Crystal; Symmetry; Case; Method; Result
BS; P6_3/mmc; -; optB86b-vdW; formation energy -0.46 eV/atom
Pb3Bi2Te6 (lead bismuth telluride); Cmcm; (130) slab; r2SCAN+rVV10; surface energy 0.37 J/m2
HgIn2Se4 (mercury indium selenide); P-42m; temperature: 600, bands: hse06, carriers: holes, doping: 19; AMSET without the carriers' screening of phonons (r2SCAN's bands fitted to HSE06's, with spin-orbit coupling); "mobility of holes at 600 K by AMSET 6 cm²/(V s); mobility of holes at 600 K by AMSET along the second-best axis 7 cm²/(V s); share of polar phonons in the pure crystal's scattering of holes at 600 K 92 %; rate at which polar phonons scatter holes in the pure crystal at 600 K 240.9 per ps; mobility with 10¹⁹ holes per cm³ at 600 K by AMSET 6 cm²/(V s); conductivity with 10¹⁹ holes per cm³ at 600 K by AMSET 10 S/cm"
NbGe2 (niobium germanide); Cmcm; -; r²SCAN; volume 16.8 Å³/atom
Sc8Hf3TaN12 (scandium hafnium tantalum nitride); P6_3/mmc; -; r²SCAN; "shear modulus 184 GPa; Young's modulus 439 GPa"
NbV3O10 (niobium vanadium oxide); Pc; -; r2SCAN+U; magnetic moment 0.00 μB/atom
Ga2VO4 (gallium vanadium oxide); Imma; -; r²SCAN; volume 10.4 Å³/atom
MoTc intermetallic; P-3m1; (20-21) slab; r2SCAN+rVV10; work function 4.24 eV
SbICl2; Pnma; -; r2SCAN+rVV10; share of the positive part of the expansion at 300 K that modes with a negative Grüneisen parameter cancel, by r2SCAN 3 %
BaPb2F6 (barium lead fluoride); Immm; -; r2SCAN+rVV10; calculated band gap 4.85 eV
AlGaHgSiAs4; P-42_1m; (110) slab; r²SCAN; surface energy 0.66 J/m2
Hf2CN; R-3m; -; r²SCAN; redness a* less yellowness b* -7.0